MACE-MPA-0 (machine-learned potential) predicts that the point defect Pb_In (site 2 of 4) in In4Ga2AsSb5 (space group P3m1) (1 out of 12) has a substitution energy of 0.73 eV.
DFT (PBEsol) gives Re substituting for Nb in delta′-NbN (space group P63/mmc) (1 in 18) a substitution energy of 3.79 eV.
r²SCAN+rVV10 gives Br substituting for Se in Sn4SeTe3 (space group Cmmm) (1 in 4) (remark: doubtful: it includes the strain energy of another functional's geometry) a substitution energy of 0.18 eV.
hybrid DFT (HSE06) gives Si substituting for Al (site 8 of 15) in Co4Al13 (space group Pnnm) (1 in 78) a substitution energy of 0.60 eV.
DFT (PBEsol) gives the point defect Mg_In in InGa4AlP6 (space group C2) (1 out of 4) a substitution energy of 0.26 eV.
DFT (r2SCAN) gives P substituting for Se (site 2 of 2) in Ba5SSe4 (space group Immm) (1 in 20) a substitution energy of 3.31 eV.
mBEEF predicts that K substituting for Cs in CsRb3Cu2P2 (space group Pm) (1 in 4) (remark: doubtful: it includes the strain energy of another functional's geometry) has a substitution energy of -0.11 eV.
r²SCAN-L gives the point defect Ag_Ni in HfNi2Si2 (space group I4/mmm) (1 out of 10) (remark: doubtful: it includes the strain energy of another functional's geometry) a substitution energy of 2.30 eV.
DFT (PBEsol) predicts that the point defect Cd_Cu in Y2CuTe (space group P2_1/m) (1 out of 8) has a substitution energy of -0.10 eV.
PET-MAD-S 1.6+D3(BJ) (machine-learned potential) predicts that the point defect Bi_Se (site 3 of 4) in Hf5S4Se4Te2 (space group Cm) (1 out of 8) has a substitution energy of 3.18 eV.
r²SCAN+SOC gives Nb substituting for Zr in Zr3O (space group P6322) (1 in 18) (remark: doubtful: it includes the strain energy of another functional's geometry) a substitution energy of 0.78 eV.
DFT (LDA) gives the point defect Cu_Cd in CdInSbS (space group R3m) (1 out of 7) (remark: doubtful: it includes the strain energy of another functional's geometry) a substitution energy of 0.95 eV.
AM05 predicts that the point defect Zn_Zr in Co2ZrSi2 (space group I4/mmm) (1 out of 5) (remark: doubtful: it includes the strain energy of another functional's geometry) has a substitution energy of 3.82 eV.
hybrid DFT (HSE06) predicts that the point defect Sb_S in Ba2SH2 (space group P-3m1) (1 out of 6) has a substitution energy of 3.78 eV.
DFT (r2SCAN) gives Si substituting for In (next to 2 P and 2 Sb) in In4P3Sb (space group Pmm2) (1 in 16) a substitution energy of 1.41 eV.
r²SCAN+rVV10 gives P substituting for N (site 6 of 6) in Sc2In3GaN6 (space group Cm) (1 in 24) a substitution energy of 3.21 eV.